Calculated properties

Within optB88-vdW, Hf2Rh (I4/mcm) is found to have a density of states N(E) averaged over approximately EF ± 0.2 eV of 1.250 states/eV per atom.

Within LDA (VWN), the Co-Pt-Ni compound Co3Pt2Ni3 (P-4m2) is found to have a density of states N(E) averaged over approximately EF ± 0.2 eV of 1.284 states/eV per atom, a spin polarisation of the electronic states near the Fermi level of -53.92 % and a maximum site-projected spin moment of 1.665 μB.

Within DFT (PBE), Ni3TiGeSi3 (Pm) (+3% isotropic strain within the (001) plane) is found to have a density of states N(E) averaged over approximately EF ± 0.2 eV of 0.594 states/eV per atom, an energy difference ΔE with respect to the unstrained lattice of 10.36 meV atom⁻¹ and a ⟨σ∥⟩ (tension positive) of 3.678 GPa.

Sn2NF4I (Pmmm) was studied in DFT (PBEsol), where its density of states N(E) averaged over approximately EF ± 0.2 eV equals 0.638 states/eV per atom.

the titanium tantalum niobium carbide TiTa2NbC4 (Cmmm) (+1.6% (001) biaxial strain, out-of-plane dimension fixed) was studied in DFT (LDA), where its density of states N(E) averaged over approximately EF ± 0.2 eV equals 0.329 states/eV per atom, its energy difference ΔE with respect to the unstrained lattice equals 12.90 meV atom⁻¹ and its ⟨σ∥⟩ (tension positive) equals 11.99 GPa.

InBPAs (P3m1) was studied in DFT (LDA), where its density of states N(E) averaged over approximately EF ± 0.2 eV equals 0.086 states/eV per atom.

BiO2 (bismuth tetroxide) (P42/mnm) (+3.6% [001] uniaxial strain) was studied in r2SCAN+SOC, where its density of states N(E) averaged over approximately EF ± 0.2 eV equals 0.347 states/eV per atom.

Within WC, Ge (germanium) (P63/mmc) is found to have a density of states N(E) averaged over approximately EF ± 0.2 eV of 0.444 states/eV per atom.

the Li-Ni-Hg-Sn compound Li4NiHg2Sn (R3m) was studied in DFT (r2SCAN), where its density of states N(E) averaged over approximately EF ± 0.2 eV equals 0.321 states/eV per atom.

L11 PdPt was studied in DFT (PBE), where its density of states N(E) averaged over approximately EF ± 0.2 eV equals 1.954 states/eV per atom and its Fermi-surface average of vF equals 3.267 10⁵ m/s.

CsCl-type AlSc was studied in PW91, where its density of states N(E) averaged over approximately EF ± 0.2 eV equals 0.405 states/eV per atom and its Fermi-surface average of vF equals 4.463 10⁵ m/s.

rock-salt TiN (Fm-3m) (-0.75% biaxial strain in the (001) plane) was studied in DFT (r2SCAN), where its density of states N(E) averaged over approximately EF ± 0.2 eV equals 0.405 states/eV per atom, its Fermi-surface average of vF equals 7.334 10⁵ m/s, its energy difference ΔE with respect to the unstrained lattice equals 2.421 meV atom⁻¹ and its ⟨σ∥⟩ (tension positive) equals -5.335 GPa.

Experiment gives unstrained Fe2As (Cu2Sb type, P4/nmm) an ordered moment of 1.28 μB (for Fe, site M(I)). Within DFT (PBE), tetragonal Fe2As (P4/nmm) (+1.5% biaxial strain in the (001) plane, other dimensions held) is found to have a density of states N(E) averaged over approximately EF ± 0.2 eV of 0.893 states/eV per atom, a spin polarisation of the electronic states near the Fermi level of -66.35 %, a maximum site-projected spin moment of 2.607 μB and a ⟨σ∥⟩ (tension positive) of 3.710 GPa.

the Nb-Co compound NbCo2 (Fd-3m) was studied in WC, where its density of states N(E) averaged over approximately EF ± 0.2 eV equals 1.549 states/eV per atom.

Within optB86b-vdW, CdMn3Te4 (P-3m1) (remark: doubtful) is found to have a density of states N(E) averaged over approximately EF ± 0.2 eV of 0.271 states/eV per atom and a spin polarisation of the electronic states near the Fermi level of 8.28 %.

Within PBE+SOC, B1 hafnium monocarbide (-1.5% isotropic strain within the (110) plane) is found to have a density of states N(E) averaged over approximately EF ± 0.2 eV of 0.137 states/eV per atom.